AlInCu₂Pt₂Hf₂ (P-4m2); r2SCAN; volume: 16 Å³ per atom
InNH₃F₃ (Aem2); r²SCAN+rVV10; volume: 11 Å³ per atom